amorphous In-Ga-Zn oxide (In:Ga:Zn = 1:2:1), Ga atom (with a share of the trapped electrons; neighbours O at 1.89, 1.95 and 1.96 Å; nearest metal Ga at 2.49 Å; 2.61 Å from the defect) at interstitial H (charge -1; as a hydroxyl; nearest metals Zn at 2.3 Å, Ga at 2.6 Å, In at 2.7 Å, In at 2.7 Å and In at 2.8 Å); r2SCAN (remark: such values missed their lab check; a learned potential made the glass; metals trap two of the electrons, and in HSE06 such forms are almost never as stable as charge +1; includes a lasting rearrangement of the glass); nuclear quadrupole coupling constant C_Q of ⁷¹Ga: -26.1 MHz; EFG asymmetry parameter η: 0.70
α-Al2O3 [R-3c], N on O's site next to interstitial Cu, charge +1, spin 1/2, about C1 symmetry, nucleus: O with 4 Al at 1.89 to 2.06 Å and 1 Cu at 2.03 Å, 2.03 Å from the atom with the most spin; DD-PBE0 on HSE06 geometries; isotropic part of the ¹⁷O hyperfine tensor: -20.9 MHz; ¹⁷O anisotropic hfi parameter (A∥ − a)/2: -7.22 MHz; ¹⁷O nuclear quadrupole coupling e²Qq/h: 1.79 MHz; Voronoi atomic spin population ρ: 0.034 electrons
amorphous In-Zn oxide (In:Zn = 1:2), O atom (neighbours Zn at 2.02 Å (which has 4 O), Zn at 2.06 Å (4 O), Zn at 2.09 Å (4 O), In at 2.12 Å (5 O); 2.34 Å from the defect) at an O vacancy (charge +2; the missing O was bonded to 3 In and 2 Zn; nearest metals Zn at 2.2 Å, In at 2.4 Å, In at 2.4 Å, Zn at 2.4 Å and In at 2.6 Å); r2SCAN with half a core hole (remark: such values missed their lab check; a learned potential made the glass); O K-edge absorption onset shift relative to the same atom without the defect: 0.37 eV; O K-edge absorption centroid shift relative to the same atom without the defect: -0.23 eV
(10-14) NiCl2, ligand transfer Cl* + CH3COOH → CH3COO* + HCl, which hands CH3COO to a top Ni atom (originally bonded to 5 Cl), 1.44 nm² supercell; HSE06-D3(BJ)//r2SCAN+rVV10 (remark: r2SCAN+rVV10 missed its lab check on barriers); Ea from the adsorbed state: 1.24 eV; transition-state energy relative to the separated reactants: 0.28 eV; reverse barrier height referenced to the adsorbed products: 0.01 eV; effective barrier including desorption, defined as the largest rise from any state to a later state: 1.33 eV